Computed values

Task: estimate the CCSD(T)//ωB97X-D3(BJ) result for the gas-phase dissociative ionization e⁻ + BCl(OtBu) → BCl⁺ + OtBu + 2 e⁻ (remark: not checked against measurements).
Answer: thermodynamic threshold energy at 0 K 14.12 eV

Q: What does RPBE give for carbon impurity at the CSL Σ3 (111)[1-10] symmetric tilt boundary in face-centred cubic iridium (one impurity atom per 0.77 nm²) (remark: only its sign in r2SCAN was checked against measurements)?
A: The Rice-Wang change in work of separation per solute atom, solute at its most stable site on either fracture surface (negative if embrittling) is -2.15 eV.

Task: estimate the transition-state theory on ωB97M-V//PBE0-D3(BJ) result for the gas-phase reaction Ti(NEt2)(OMe)3 → Ti(NHEt)(OMe)3 + C2H4 (remark: not checked against measurements).
Answer: log10 of the first-order rate coefficient at the high-pressure limit, in s⁻¹, at 200 °C -17.9, log10 of the first-order rate coefficient at the high-pressure limit, in s⁻¹, at 300 °C -12.4 and log10 of the first-order rate coefficient at the high-pressure limit, in s⁻¹, at 400 °C -8.6

Task: estimate the PBEsol on r²SCAN geometries result for the GSF configuration at 50% of the 1/6[11-2] slip vector on (111) in a chemically disordered fcc Cu<sub>0.5</sub>Pd<sub>0.5</sub> alloy (neglecting segregation) (remark: not checked against measurements).
Answer: generalized stacking fault energy per unit area 194 mJ/m²

Task: estimate the r²SCAN with a full core hole result for the mean spectrum of 8 random O atoms in amorphous In-Ga-Zn-O (In:Ga:Zn = 2:1:2) (defect-free, melt-quenched sample 3, broadened by 1 eV, energy scale aligned to the experimental peak of ZnO) (remark: not checked against measurements; a learned potential made the glass).
Answer: cross-section at the top of the only O K-edge NEXAFS peak 1.03 Mb

Q: What does HSE06 on r²SCAN+rVV10 geometries give for Ce-doped monoclinic HfO<sub>2</sub> (P21/c) with 6.25% of cation sites substituted (0 GPa, Hf<sub>30</sub>Ce<sub>2</sub>O<sub>64</sub> quasirandom supercell, single configuration) (remark: not checked against measurements)?
A: The relative energy with respect to the ferroelectric Pca2_1 phase is -56.1 meV per formula unit.

Q: What does RPBE ΔSCF on r²SCAN+rVV10 geometries give for a surface Ta atom (bonded to H and 5 N, and to Si of the adsorbate; 0.6 Å below the adsorbate-free surface's top heavy atom; one of 2 alike) beside reacted Si2H6 (split into 2 × SiH3 (on Ta)) on bare cubic TaN(100), distorted (coverage 0.65 per nm²) (remark: its lab check passed, but had no case like this; the thin slab distorts; the surface is metastable, as it has a lower form; the slab is probably too thin, so it may be 0.4 eV off; its calibration, in a metal, may not carry over; other products may be lower)?
A: The tantalum 4f7/2 electron binding energy below the Fermi level after calibration against a single experimental peak is 23.65 eV.

Task: estimate the r²SCAN+rVV10 result for P42/nmc-phase HfO<sub>2</sub> whose cation sites are 3.12% Ba and whose O sites are 1.56% vacant, the vacancies compensating the dopant (0 GPa, Hf<sub>31</sub>BaO<sub>63</sub> quasirandom supercell, single configuration) (remark: not checked against measurements; the tetragonal cell is distorted, and is tetragonal only on average).
Answer: shortest cell edge in the pseudocubic setting 5.091 Å, pseudocubic lattice parameter b<sub>pc</sub>, with a<sub>pc</sub> ≤ b<sub>pc</sub> ≤ c<sub>pc</sub> 5.103 Å and longest pseudocubic lattice constant 5.128 Å

Q: What does RPBE on r²SCAN+rVV10 geometries give for one Mn atom on free-standing graphene with a divacancy rebuilt as three pentagons and three heptagons (remark: not checked against measurements; a lower path may be missing; assumes that the spin changes freely)?
A: The permeation barrier across the sheet, referenced to the landing site is 2.82 eV.

Q: What does PBEsol on HSE06 geometries give for W at the In position adjacent to a Ga monovacancy (W<sub>In</sub>–V<sub>Ga</sub>) in InGaZnO<sub>4</sub> (IGZO) (space group P2/m) (Ga and Zn ordered in rows, charge +2, spin 1, on the In site with 6 O at a mean 2.19 Å, about C1 symmetry, nucleus: O with 1 Ga at 1.88 Å and 1 Zn at 1.98 Å, 3.6 Å from the atom with the most spin)?
A: The ¹⁷O A<sub>iso</sub> is -11.1 MHz, the b(¹⁷O) in A∥ = a + 2b is -40.4 MHz, the electric quadrupole interaction constant eQV_zz/h of O-17 is -8.05 MHz and the Voronoi spin population of the atom is 0.554 electrons.

Q: What does DFT (r2SCAN) give for As at the Si position adjacent to a H interstitial defect (As<sub>Si</sub>–H<sub>i</sub>) in low quartz (silica) (charge state 0) (remark: such values missed their lab check; the frozen core may make Si's shifts 10 to 20% too large)?
A: The initial-state shift in Si 2p core-electron binding energy (ΔCEBE) from its perfect-crystal value, for a single atom 2.9 Å from the defect center is -0.01 eV, the initial-state Si 2p BE shift vs. pristine bulk (one atom at 3.2 Å from the defect center, lower-valued of 2 distinct environments there) is -0.52 eV, the Si 2p BE(defective) − BE(pristine), initial state only, single atom, higher-valued of 2 kinds of site at 3.2 Å from the defect centre is -0.08 eV and the initial-state shift in Si 2p core-electron binding energy (ΔCEBE) from its perfect-crystal value, for a single atom 3.3 Å from the defect center is -0.02 eV.

Task: estimate the DFT-PBEsol result for wurtzite-type Al<sub>0.67</sub>Sc<sub>0.33</sub>N with gallium substituted on 33.3% of the cation sites (zero stress, single Sc<sub>16</sub>Al<sub>16</sub>Ga<sub>16</sub>N<sub>48</sub> SQS, homogeneous polarization switching via the nonpolar h-BN-like phase).
Answer: ferroelectric polarization P<sub>s</sub> along c, half of the total reversal 2P_s 114.4 μC/cm2

Q: What does r²SCAN+rVV10 give for tetragonal (P42/nmc) ZrO2 with uncompensated vacancies on 3.12% of the O sites (clamped to the polar phase's (001) plane at 0% biaxial strain, in its own lowest orientation, Zr32O62 cell)?
A: The mean Born dynamical charge of Zr is 5.33 e and the mean Born dynamical charge of O is -2.75 e.

Q: What does PBEsol + transition-state theory with r²SCAN vibrations give for the Al adatom on Al-terminated D023 Al3Zr(110) (ideal surface with the energetically preferred termination) (remark: the same calculation in r2SCAN missed its lab check on pure metals' adatoms)?
A: The log10 of the defect diffusivity perpendicular to [-110] in cm²/s at 300 °C is -10.9, the log10 of the mass-transfer surface diffusivity δ<sub>s</sub>·D<sub>s</sub> in cm^3/s across [-110] at 100 °C, stoichiometric composition is -27.7, the log10 of the mass-transfer surface diffusivity δ<sub>s</sub>·D<sub>s</sub> in cm^3/s across [-110] at 300 °C, stoichiometric composition is -21.0 and the log10 of the mass-transfer surface diffusivity δ<sub>s</sub>·D<sub>s</sub> in cm^3/s across [-110] at 400 °C, stoichiometric composition is -19.2.

Q: What does HSE06-D3(BJ)//r²SCAN+rVV10 give for the reaction Ni(PMe3)2* + 2 Cl* → NiCl2(PMe3)2(g) at the added Ni atom (originally bonded to 4 Cl) on NiCl<sub>2</sub> (10-14) with one NiCl<sub>2</sub> unit added (simulation cell with a 1.44 nm² cross-section parallel to the surface) (remark: not checked against measurements; another spin state is close in energy)?
A: The energy to desorb the etch product is 1.80 eV.

Task: estimate the RPBE//rev-vdW-DF2 result for CCHCHCHCCHCHC* → CHCHCHC* + CCHCHC* on Rh(111) precovered with 4.0 N atoms/nm² (1.01 nm² of surface per periodic cell) (remark: not checked against measurements; the layer rearranges into a higher form than its reference, and a lower one may exist).
Answer: reaction energy for separately adsorbed reactants and products 0.30 eV

Q: What does DFT (r2SCAN) give for one added water molecule (whole or as two hydroxyls) in amorphous In-Zn oxide (In:Zn = 1:2) (charge 0, as two hydroxyls, with O bonded to Zn at 1.96 Å, Zn at 1.99 Å, In at 2.21 Å, and O bonded to Zn at 1.95 Å, Zn at 2.11 Å) (remark: a learned potential made the glass)?
A: The wavenumber of the highest harmonic normal mode of the defect in a frozen host is 3601 cm⁻¹ and the mean Bader charge on those oxygen atoms is -1.29 e.

Q: What does transition-state theory on r²SCAN+rVV10 give for the reaction Si-H* + Ru(EtCp)2 → Si-Ru(EtCp)* + EtCpH (Ru(EtCp)2 = bis(ethylcyclopentadienyl)ruthenium) at a full inhibitor layer of butylphosphonic acid (bound by BuPO3H2 + H* → PC4H10O3* + H2; 5.1 per nm²), less one molecule per cell, on H-capped silicon (100)-(2×1) surface, one H on each atom of the dimers (A = 1.18 nm², P = 10 Pa) (remark: not checked against measurements; a structure isn't fully relaxed; a surface atom is drawn up, over an unknown barrier; from a constrained structure, not a true saddle; its electronic state is in doubt; other bonds change too; the final products' energy is unknown; with estimated vibrations)?
A: The common logarithm of the net per-site reaction rate in s⁻¹ at 150 °C, competition from other reactions ignored is -76.8, the common logarithm of the net per-site reaction rate in s⁻¹ at 250 °C, competition from other reactions ignored is -62.8 and the common logarithm of the net per-site reaction rate in s⁻¹ at 350 °C, competition from other reactions ignored is -53.2.

Q: What does HSE06//r²SCAN+rVV10 give for the removal of one surface atom as AlF3(g) on hydroxylated α-Al<sub>2</sub>O<sub>3</sub>(0001) (15.3 μ-OH nm⁻²) after adsorbing 4.4 HF nm⁻² (simulation cell with a 1.37 nm² cross-section parallel to the surface) (remark: not checked against measurements; a rebuilt layer, which a real surface needn't reach; an upper bound)?
A: The removal energy of the most easily removed site found, with surface species providing any ligands is 3.74 eV.

Task: estimate the r²SCAN+rVV10 result for the reaction Si-O + HF → Si-F + H-O of one molecule with one Si-O bond in hybrid organosilica glass (SiCOH) with CH<sub>2</sub> substituted for one in four bridging oxygens (simulation cell Si<sub>32</sub>C<sub>16</sub>O<sub>48</sub>H<sub>32</sub>) (scission of one 1.62 Å bond chosen for its low-lying transition state, with 3 O and 1 C around the attacked silicon and 2 Si subtending 127° at the leaving oxygen) (remark: the glass is a bond-switching model).
Answer: ΔZPE of the pre-reaction complex (vs. free molecule + bare glass) 0.07 eV

Q: What does HISS give for N on O's site in amorphous Ga-Zn oxide (Ga:Zn = 5:1) (at an O site originally bonded to Ga at 1.87 Å, Ga at 1.93 Å, Ga at 1.95 Å) (remark: a learned potential made the glass; not checked against measurements, and a related check on crystals missed; a single hole may be bound too weakly; one site in one model)?
A: The defect correlation energy U_eff is 0.36 eV.

Q: What does RPBE on rescaled rev-vdW-DF2 geometries give for F-doped Ru(10-10) (one substitutional dopant, site 0.7 Å below the surface) (structural relaxation displaces fluorine from the site) (remark: the same calculation in rev-vdW-DF2 missed its lab check on pure metals; metastable, as the impurity lies lower away from the site)?
A: The substitution energy of F for Ru (F referenced to gas-phase HF minus ½ H<sub>2</sub>, Ru to solid Ru) is 1.23 eV and the energy of segregation from the corresponding site 4.6 Å deep to this site (negative if favorable) is -3.42 eV.

Task: estimate the DFT (r2SCAN) result for an O atom (bonded to 1 In, 1 Ga and 1 Zn; 3.22 Å from the defect) at an O vacancy (charge +2; the missing O was bonded to 3 In and 1 Ga; nearest metals In at 2.2 Å, In at 2.4 Å, Ga at 2.6 Å, In at 2.8 Å and In at 3.8 Å) in amorphous In-Ga-Zn-O (In:Ga:Zn = 4:1:1) (remark: such values missed their lab check; a learned potential made the glass).
Answer: ¹⁷O NMR quadrupolar coupling parameter C_Q 6.79 MHz and asymmetry η<sub>Q</sub> of the quadrupole coupling tensor 0.78

Task: estimate the B2GP-PLYP-D3(BJ)//ωB97X-D3(BJ) result for the process AlBr<sub>3</sub>(g) + e⁻ → AlBr<sub>2</sub>(g) + Br⁺(g) + 2e⁻ (remark: not checked against measurements).
Answer: thermodynamic threshold energy at 0 K 15.81 eV